| Formula | Symmetry | Case | Functional | Remark | Result |
|---|---|---|---|---|---|
| SiH₃(NiPr₂) adsorbed on fluorinated β-Ga₂O₃(010) with 2.9 terminal and 8.7 bridging F per nm² | - | coverage 0.73 per nm², intact | ωB97M-V//r2SCAN+rVV10 | not checked against measurements; the surface is metastable, as it has a lower form; at best metastable, as a reacted form is lower in r2SCAN+rVV10 | adsorption energy (negative if bound) -1.30 eV |
| SiCl3CH3 adsorbed on Si-terminated IrSi(011) (axes b < a < c) | - | - | optB88-vdW//rev-vdW-DF2 | the same calculation in rev-vdW-DF2 missed its lab check | adsorption energy (negative if bound) -0.58 eV; formation energy (against CH4(g), SiH4(g), HCl(g) and H2(g)) -3.04 eV |
| amorphous HfO₂ with 6.7×10¹⁴ OH/cm² | - | reaction O-H* + Hf(MeCp)2Me(OMe) → O-Hf(MeCp)2(OMe)* + CH4 (Hf(MeCp)2Me(OMe) = methoxo(methyl)bis(methylcyclopentadienyl)hafnium), 1.19 nm² cell, gas at 10 Pa | transition-state theory on ωB97M-V//r2SCAN+rVV10 | not checked against measurements; one patch of a glass that a learned potential made; with estimated vibrations | Arrhenius activation energy of desorption of the gaseous product (250 °C) 0.33 eV; log10 of the rate constant of desorption of the gaseous product in s⁻¹ (250 °C) 12.6 |
| gas-phase reaction Hf(NEt2)(OMe)3 → Hf(OMe)3 + NEt2 | - | - | ωB97M-V//PBE0-D3(BJ) | not checked against measurements | bond dissociation enthalpy at 298 K 372.2 kJ/mol; Gibbs energy of reaction at 298 K and 1 bar 309 kJ/mol; Gibbs energy of reaction at 500 K and 1 bar 263 kJ/mol; Gibbs energy of reaction at 700 K and 1 bar 217 kJ/mol |
| SiGe:B (F-43m, [B] = 1.5×10²¹ cm⁻³, 6.25% of the Ge sublattice) | - | ordered alloy, periodic array of neutral dopants, at the undoped r2SCAN lattice, no spin-orbit coupling | r2SCAN | the same calculation in HSE06 missed its lab check | calculated change in the band gap (undoped host with as many holes in jellium) 0.032 eV; optical effective mass (undoped host with as many holes in jellium) 0.349 m_e; unscreened plasma energy (undoped host with as many holes in jellium) 2.41 eV |
| SnO₂ glass | - | reaction Sn-O + HF → Sn-F + H-O of one molecule with one Sn-O bond, at one 2.25 Å bond picked as typical, with the attacked Sn bonded to 6 O, and the leaving O to 3 Sn at angles of 106° and 118° to the bond | PBE0-D3(BJ) on r2SCAN+rVV10 geometries | a learned potential made the glass; the molecule splits at another bond first | calculated gap of the cell at Γ (in the product) 3.11 eV |
| substitutional N at the O site in low-density amorphous InGaZnO₄ (ρ = 5.53 g/cm³) | - | at an O site originally bonded to Zn at 2.07 Å, In at 2.09 Å, In at 2.15 Å, Zn at 2.17 Å, Fermi level at the conduction band minimum, against ½N2 and ½O2 | HISS | a learned potential made the glass; not checked against measurements, and a related check on crystals missed; one site in one model | formation energy (charge +1) 6.45 eV; formation energy (charge -1) 3.87 eV |
| amorphous Al₂O₃ with 7.2×10¹⁴ OH/cm² | - | reaction MoCl5 → MoCl4* + Cl* at a full inhibitor layer of hexafluoroacetylacetone (enol) (bound by Hhfac + OH* → C5HO2F6* + H2O; 2.7 per nm²), 1.11 nm² cell | rev-vdW-DF2//r2SCAN+rVV10 | not checked against measurements; a product has no bond to the surface, and might desorb; a surface atom is drawn up, over an unknown barrier; one patch of a glass that a learned potential made; other bonds change too; the slab has a lower form | reaction energy (from the separated reactants to the adsorbed products) 0.07 eV |
| β-Si₃N₄(0001) terminated with 6.0 NH₂ and 6.0 NH groups per nm² | - | reaction N-H* + WCl5 → N-WCl4* + HCl (first ligand exchange), 1.50 nm² cell | rev-vdW-DF2//r2SCAN+rVV10 | not checked against measurements; other bonds change too | reaction energy (from the separated reactants to the separated products) -1.53 eV |
| B₂Zr | P6/mmm | Cu interstitial migration | r2SCAN | not checked against measurements; may not be converged with the cell's size | solution energy at the highest saddle (against bulk Cu) 9.09 eV |
| gas-phase reaction InEt2(hmds) → InHEt(hmds) + C2H4 | - | hmds: bis(trimethylsilyl)amido | CCSD(T)//PBE0-D3(BJ) | not checked against measurements | activation enthalpy at 298 K (one step) 178.4 kJ/mol |
| MgO | Fm-3m | Mg-site Ni (NiMg), neutral, 2 unpaired electrons, 1e20 defects/cm³ | r2SCAN + T-matrix and Boltzmann transport | this method missed its lab check; leaves out scattering by the defect's spin or reorientation | mean phonon-defect scattering rate from the mass change alone (2 THz) 0.21 ns⁻¹; mean phonon-defect scattering rate from the mass change alone (3 THz) 1.5 ns⁻¹; mean phonon-defect scattering rate from the mass change alone (4 THz) 7.8 ns⁻¹; mean phonon-defect scattering rate from the mass change alone (6 THz) 150 ns⁻¹; mean phonon-defect scattering rate from the mass change alone (8 THz) 41 ns⁻¹; mean phonon-defect scattering rate from the mass change alone (12 THz) 18 ns⁻¹ |
| gaseous AlCl3(PH3)⁻ | - | doublet, anion of: trichloro(phosphine)aluminium | ωB97X-D3(BJ) | - | Hirshfeld charge on the Al atom 0.27 e; least positive Hirshfeld charge on one Cl atom -0.35 e; most positive Hirshfeld charge on one Cl atom -0.33 e; Hirshfeld charge on the phosphine ligand -0.26 e; Hirshfeld spin population on the Al atom 0.22; lowest Hirshfeld spin population on one Cl atom 0.02 |
| GeSi₃ | P-4m2 | C interstitial defect (Cᵢ), an ordered alloy, with the pure elements as reservoirs | r2SCAN with HSE06 band edges | a lower state may be missing; not checked against measurements | formation energy with Fermi level in mid gap 3.39 eV; most stable charge with Fermi level in mid gap 0.00 e |
| gaseous RuBr2(CO)4⁻ | - | doublet, in loosely held pieces, anion of: dibromotetracarbonylruthenium | ωB97X-D3(BJ) | - | shortest Ru-Br distance 2.550 Å; shortest Ru-C distance 1.869 Å |
| gaseous WCl5(NCMe)⁺ | - | singlet, cation of: (acetonitrile)pentachlorotungsten | ωB97X-D3(BJ) | - | largest Cl-W-N angle 180 degrees |